We ran ωB97M-V/SMD//B3LYP-D4 on the second transition state in the aqueous oxidation of the Si-Si bond of SiH2(OH)-Si(GeH3)3 (a cluster model of SiGe) by peracetic acid (3 further explicit waters, etchant at 1 mol/L, multistep oxidation; at this point: Si-O forms, Si-Si breaks and O-O breaks) and found that its bond order (Wiberg) of the Si–Si linkage to the departing fragment is 0.75, its IAO partial charge of the central Si is 1.02 e and its IAO charge on the leaving Si is -0.09 e.

We ran ωB97M-V/SMD//B3LYP-D4 on the first transition state in the aqueous cleavage of the Si-Si bond of Si(SiH3)2(OH)-SiH3 (a cluster model of silicon) by water (helped by NH3) (3 further explicit waters, etchant at 1 mol/L, associative path; at this point: Si-O forms and H transfer) and found that its bond order (Wiberg) of the Si–Si linkage to the departing fragment is 0.76, its IAO partial charge of the central Si is 0.71 e, its IAO charge on the leaving Si is 0.14 e and its forming-bond Si–O Wiberg index is 0.37.

When the second transition state in the aqueous cleavage of the Si-Si bond of SiH2(OH)-Si(GeH3)3 (a cluster model of SiGe) by F⁻ (3 further explicit waters, etchant at 1 mol/L, associative path; at this point: Si-Si breaks) is calculated with ωB97M-V/SMD//B3LYP-D4, the bond order (Wiberg) of the Si–Si linkage to the departing fragment is 0.23, the IAO partial charge of the central Si is 1.36 e and the IAO charge on the leaving Si is -0.33 e.

When the second transition state in the aqueous cleavage of the Si-Si bond of Si(OH)2-Si on an edge of a ten-atom cage cut from silicon and capped with H, as on a (100) face (a cluster model of silicon) by OH⁻ (3 further explicit waters, etchant at 1 mol/L, associative path; at this point: Si-Si breaks) is calculated with ωB97M-V/SMD//B3LYP-D4, the bond order (Wiberg) of the Si–Si linkage to the departing fragment is 0.32, the IAO partial charge of the central Si is 1.43 e and the IAO charge on the leaving Si is -0.33 e.

We ran ωB97M-V/SMD//B3LYP-D4 on the first transition state in the aqueous cleavage of the Si-Si bond of Si(SiH3)(SnH3)(OH)-SiH3 (a cluster model of SiGeSn) by OH⁻ (3 further explicit waters, etchant at 1 mol/L, associative path; at this point: Si-O forms and H transfer) and found that its bond order (Wiberg) of the Si–Si linkage to the departing fragment is 0.98, its IAO partial charge of the central Si is 0.46 e, its IAO charge on the leaving Si is 0.40 e and its forming-bond Si–O Wiberg index is 0.08.

When the first intermediate in the aqueous cleavage of the Si-Si bond of SiF2-Si on an edge of a ten-atom cage cut from silicon and capped with H, as on a (100) face (a cluster model of silicon) by HF2⁻ (3 further explicit waters, etchant at 1 mol/L, associative path; at this point: adduct) is calculated with ωB97M-V/SMD//B3LYP-D4, the bond order (Wiberg) of the Si–Si linkage to the departing fragment is 0.90, the IAO partial charge of the central Si is 1.24 e and the IAO charge on the leaving Si is -0.04 e.

We ran ωB97M-V/SMD//B3LYP-D4 on the first transition state in the aqueous cleavage of the Si-Si bond of Si(SiH3)2(OH)-SiH3 (a cluster model of silicon) by water (4 further explicit waters, in pure water, associative path; at this point: Si-O forms and 2 H transfers) and found that its bond order (Wiberg) of the Si–Si linkage to the departing fragment is 0.93, its IAO partial charge of the central Si is 0.72 e, its IAO charge on the leaving Si is 0.31 e and its forming-bond Si–O Wiberg index is 0.39.

We ran ωB97M-V/SMD//B3LYP-D4 on the first transition state in the aqueous cleavage of the Si-Si bond of SiH-Si at a corner of a ten-atom cage cut from silicon and capped with H, as on a (111) face (a cluster model of silicon) by HF2⁻ (3 further explicit waters, etchant at 1 mol/L, associative path; at this point: Si-F forms and 2 H transfers) and found that its bond order (Wiberg) of the Si–Si linkage to the departing fragment is 0.98, its IAO partial charge of the central Si is 0.26 e, its IAO charge on the leaving Si is 0.23 e and its forming-bond Si–F Wiberg index is 0.16.

When the first intermediate in the aqueous cleavage of the Si-Si bond of SiF-Si across the dimer of a nine-atom cage cut from Si(100) and capped with H (a cluster model of silicon) by F⁻ (3 further explicit waters, etchant at 1 mol/L, associative path; at this point: adduct) is calculated with ωB97M-V/SMD//B3LYP-D4, the bond order (Wiberg) of the Si–Si linkage to the departing fragment is 0.90, the IAO partial charge of the central Si is 0.83 e and the IAO charge on the leaving Si is -0.03 e.

We ran ωB97M-V/SMD//B3LYP-D4 on the second transition state in the aqueous oxidation of the Si-Si bond of SiF-Si across the dimer of a nine-atom cage cut from Si(100) and capped with H (a cluster model of silicon) by HO2⁻ (3 further explicit waters, etchant at 1 mol/L, multistep oxidation; at this point: Si-Si breaks) and found that its bond order (Wiberg) of the Si–Si linkage to the departing fragment is 0.22, its IAO partial charge of the central Si is 1.04 e and its IAO charge on the leaving Si is -0.39 e.

When the transition state in the aqueous cleavage of the Si-Si bond of SiH3-SiH3 (a cluster model of silicon) by HCl (3 further explicit waters, etchant at 1 mol/L, its parts already together, direct path with no adduct; at this point: Si-Cl forms, Si-Si breaks and H transfer) is calculated with ωB97M-V/SMD//B3LYP-D4, the bond order (Wiberg) of the Si–Si linkage to the departing fragment is 0.26, the IAO partial charge of the central Si is 0.72 e, the IAO charge on the leaving Si is -0.13 e and the forming-bond Si–Cl Wiberg index is 0.70.

When the first transition state in the aqueous oxidation of the Si-Si bond of Si(SiH3)(CH3)(OH)-SiH3 (a cluster model of silicon with carbon) by H2O2 (3 further explicit waters, etchant at 1 mol/L, multistep oxidation; at this point: Si-O forms and 2 H transfers) is calculated with ωB97M-V/SMD//B3LYP-D4, the bond order (Wiberg) of the Si–Si linkage to the departing fragment is 0.91, the IAO partial charge of the central Si is 0.93 e, the IAO charge on the leaving Si is 0.30 e and the forming-bond Si–O Wiberg index is 0.41.